Calculated properties

With DFT (r2SCAN), we obtain for OsOCl2 in Immm an electronic density of states near the Fermi level (within about 0.2 eV) of 0.217 states/eV per atom and a mean magnitude of the group velocity on the Fermi surface of 8.230 10⁵ m/s. Calculations on BaAg2Al in P63/mmc with MACE-MPA-0 (machine-learned potential) yield a cell volume per atom of 27.1 Å^3/atom. Calculations on Ti-site Mg (next to 1 Al, 12 Fe and 3 Ti) in Ti3Fe8Al in P3m1 (substitution level 1/9) with DFT (PBEsol) yield a substitutional energy of 1.50 eV. With r2SCAN+SOC, we obtain for Cu2CdSiS4 in I-42m a calculated minimum vertical band gap of 1.379 eV. Measurements on Cu2CdSiS4 (orthorhombic, Pmn21) find a band gap of 2.45 eV. With TPSS, we obtain for Pt-site Pd in CoPt3Se8 in R-3m (16.7% Pd doping) an electronic density of states near the Fermi level (within about 0.4 eV) of 0.385 states/eV per atom. With DFT (r2SCAN), we obtain for a (001) film of LaSn (approximately 13 Å thick, with Sr on the outermost La sites) a WF of 3.02 eV. Calculations on InSbS2Se in P21/m with r2SCAN+D3(BJ) yield a cell volume per atom of 26.3 Å^3/atom. With DFT (r2SCAN), we obtain for Fe-site Cu in cubic perovskite strontium ferrate(IV) (substitution level 1/8) (remark: doubtful) a substitutional energy of 3.23 eV. Calculations on NaAg2Cl3 in I4/mmm with MS1 yield a harmonic mean of the directional hole effective masses of 0.794 m₀. With r2SCAN+SOC, we obtain for Mg2AgGa8 in P4/mmm an electronic density of states near the Fermi level (within about 0.4 eV) of 0.338 states/eV per atom. Calculations on the (0001) Fe3Ni surface in R-3m (d_slab = 5.7 Å) with DFT (LDA) (remark: doubtful: it includes the strain energy of another functional's geometry) yield a γ_surf of 3.41 J/m^2. With r2SCAN+SOC, we obtain for Cu-site Pd (site 1 of 2) in ordered Cu3In0.5Ga0.5 in P-6m2 (substitution level 1/36) (remark: doubtful: it includes the strain energy of another functional's geometry) a substitutional energy of -0.81 eV. Calculations on a neutral Al vacancy (site 1 of 2) in GaAl5P6 in P31m (pure-element reservoirs, 36-atom supercell) with DFT (PBEsol) (remark: doubtful) yield a formation enthalpy of 4.96 eV. With hybrid DFT (HSE06), we obtain for TaW3Mo2N6 in Cm an electronic density of states near the Fermi level (within about 0.4 eV) of 0.399 states/eV per atom. Calculations on a neutral H interstitial in Fe13Ga9 in C2/m (44-atom cell, Fe-rich) with DFT (r2SCAN) yield a formation enthalpy of 0.55 eV. Calculations on the (11-20) CrRu3 surface in P-6m2 (d_slab = 6.7 Å) with r2SCAN+rVV10 yield a γ_surf of 3.53 J/m^2.